amorphous multicomponent oxide with In, Ga and Zn cations in a mole ratio of 1:3:2, Zn atom (bonded to 4 O at 1.87 to 2.04 Å), melt-quench model no. 5, without defects; r²SCAN with semicore states (remark: such values missed their lab check; a learned potential made the glass); quadrupole coupling C_Q of ⁶⁷Zn: 26.9 MHz
BI3(ads) on Mo(321); rev-vdW-DF2 (remark: this method missed its lab check on binding energies; an adsorbate has partly split; some starts fell apart, so it may be short-lived); harmonic free energy of adsorption at 10 Pa (200 °C): -1.12 eV; harmonic free energy of adsorption at 10 Pa (300 °C): -0.87 eV; harmonic free energy of adsorption at 10 Pa (400 °C): -0.63 eV
Al7BN8 in No. 8, zinc substituting for aluminum, at the 4b lattice site of an ordered alloy, with 4 nitrogen neighbours averaging 1.90 Å from the site, atoms exchanged with the pure elemental phases; rev-vdW-DF2 with HSE06 band edges (remark: not checked against measurements); formation energy with Fermi level in mid gap: 3.10 eV; most stable charge with Fermi level in mid gap: -1 e
an O vacancy with added F near the interface of Al2O3 on Si(001), 0.2 Å into the amorphous Al2O3 from interface 1, the upper (001) face of Si against Al2O3; DFT-HSE06 (remark: one site in one model); net spin moment (charge state +1): 0.00 μB; length of the F atom's shortest bond, to Si (charge state +1): 1.748 Å; intrinsic atomic orbital (IAO) charge of the F atom (charge state +1): -0.48 e
InGaZnO4 in P2/m, Se on O's site, with its cations ordered, on the O site with 2 Ga + 2 Zn neighbours at a mean 2.03 Å, net spin 1 μB at charge +3 and 0 μB at charge +2, in a metastable form at charge +3; DFT-HSE06 (remark: one charge is never the lowest (negative U); one charge would lose its carrier to a band; from an extrapolated curve; such barriers missed their lab check, and real ones can be far lower); Marcus capture barrier (electron capture at charge +3): 1.01 eV; Marcus capture barrier (hole capture at charge +2): 0.30 eV
additional C atom in a-TaN, in one cell, at the highest saddle of the easiest endless path, with nearby atoms N 1.87, Ta 2.04, Ta 2.05, Ta 2.20 Å away, without zero-point energy; DFT-r2SCAN (remark: not checked against measurements; for H in metallic glasses such barriers are mostly above the measured ones; a learned potential made the glass); activation energy of permeation (per atom, from diamond): 3.25 eV
breithauptite (nickel antimonide) in No. 194; LAK (remark: not checked against measurements); Fermi surface area summed over both spins: 29.0 Å⁻²; mean Fermi velocity: 8.83 ×10⁵ m/s; density of states at the Fermi level: 0.377 states/(eV atom)
gaseous Ni(iPr-dad)2, iPr-dad: 1,4-diisopropyl-1,4-diazabutadiene; PBE0-D3(BJ); shortest Ni-N distance (centre to ligand): 1.973 Å; longest Ni-N distance (centre to ligand): 2.00 Å; intrinsic atomic orbital charge on the central Ni: 1.10 e; Bader charge on the central Ni: 1.05 e
cleavage of the Si–N bond of the silicon nitride cluster model Si(OH)3-NH2 by H3PO4 in aqueous solution, with 3 extra explicit water molecules and 1 M etchant, via an associative route; PBE0-D3(BJ)/SMD//B3LYP-D4 (remark: this method missed its lab check; ωB97M-V's Si-N barriers are far below those from measured etch rates); Gibbs energy barrier at 25 °C (largest rise from the reactants or any minimum reached first): 27.2 kJ/mol; log10 of the Eyring rate per bond in s⁻¹ (25 °C, 1 mol/L of etchant): 8.0
β-phase Si3N4 (0001) surface with areal densities of 6.0 NH2/nm² and 6.0 NH/nm², band of the symmetric N-H stretch of weakly hydrogen-bonded NH2 bonded to Si (4 modes per cell) at the reacting site before the step N-MoF5* + NH3 → N-MoF4(NH2)* + HF (earlier: MoF6 binds at N-H and loses F as HF; one surface proton had also moved), simulation cell of 1.5 nm²; r²SCAN+rVV10 (remark: such values missed their lab check in r2SCAN+rVV10; rough for a hydrogen-bonded group); anharmonic wavenumber (Morse estimate): 3361 cm-1
disordered RuO2 layer on Ru(0001), with 3.8 OH per nm² (a model of ruthenium's native oxide), tetrakis(dimethylamido)hafnium adsorbed, 1.57 nm² cell; r²SCAN+rVV10 (remark: a structure isn't fully relaxed; includes a change of the surface's moments; includes a rearrangement of the surface; one patch of a glass that a learned potential made); shortest distance from the molecule's Hf to the surface's O: 2.12 Å; shortest distance from the molecule's N to the surface's Ru: 2.06 Å; shortest distance from the molecule's N to the surface's H: 2.29 Å; elongation of the molecule's most stretched Hf-N bond on adsorption: 11 %; net Bader charge of the adsorbed molecule: 0.63 e
Ru(0001) (bare) vs. β-Si3N4(0001) (OH: 6.0 nm⁻², NH: 6.0 nm⁻²), initial uptake of bis(ethylcyclopentadienyl)ruthenium after the inhibitor acetylacetone (enol) (100 Pa; a layer with a one-molecule gap in each cell wherever it stays), precursor supplied at 10 Pa; transition-state theory on r²SCAN+rVV10 (no better than guessing on published processes) (remark: this method missed its lab check on sticking probabilities; first steps on ideal surfaces, not a film's selectivity; the slab has a lower form; this approach missed its lab check on selectivity; uptake on Ru(0001) may be too high); log10 of the uptake rate on Ru(0001) over that on hydroxylated Si3N4 (150 °C): 23.1; log10 of the uptake rate on Ru(0001) over that on hydroxylated Si3N4 (250 °C): 18.4; log10 of the uptake rate on Ru(0001) over that on hydroxylated Si3N4 (350 °C): 14.9
gas-phase dissociative ionization e⁻ + nBuOH → CH2CH2OH + C2H5⁺ + 2 e⁻, parent molecule: 1-butanol; r²SCAN-D4//ωB97X-D3(BJ); thermochemical threshold energy at 0 K: 11.61 eV
Si nitride Si-N bond cleavage by H2PO4⁻ (SiF3-NHSiH3 cluster, aqueous phase), with 3 extra explicit water molecules and 1 M etchant, via an associative route; LC-ωPBE-D3(BJ)/SMD//B3LYP-D4 (remark: this method missed its lab check); Gibbs energy of the reactant complex relative to the separated reactants (25 °C): 17.6 kJ/mol; Gibbs energy of the first transition state relative to the separated reactants (Si-O forms, 25 °C): 22.8 kJ/mol; Gibbs energy of the first intermediate relative to the separated reactants (adduct, 25 °C): -23.0 kJ/mol; Gibbs energy of the second transition state relative to the separated reactants (2 H transfers, 25 °C): 8.3 kJ/mol; Gibbs energy of the second intermediate relative to the separated reactants (adduct, 25 °C): -20.2 kJ/mol; Gibbs energy of the third transition state relative to the separated reactants (Si-O forms and H transfer, 25 °C): 2.2 kJ/mol
W2N in I41/amd, randomly placed Cl atoms on N sites, 12.0 per 100 lattice sites, or 36% of the N sites; DFT-PBEsol (remark: the lattice partly rebuilt itself on relaxing; a cell changed shape, which a film might not allow; not fully relaxed); density of states at the Fermi level: 0.49 states/(eV atom)
WOCl4 adsorbed on bare TiSi2(001), Strukturbericht type C54, associative (non-dissociative) adsorption at 0.64 nm⁻²; r²SCAN+rVV10 (remark: the thin slab distorts; the surface is metastable, as it has a lower form); shortest bond from adsorbate W to surface Ti: 3.15 Å; shortest bond from adsorbate Cl to surface Ti: 2.37 Å; shortest bond from adsorbate W to surface Si: 2.50 Å; shortest bond from adsorbate O to surface Ti: 1.86 Å; largest change in W-Cl bond length on adsorption: 0.307 Å; largest change in W-O bond length on adsorption: 0.202 Å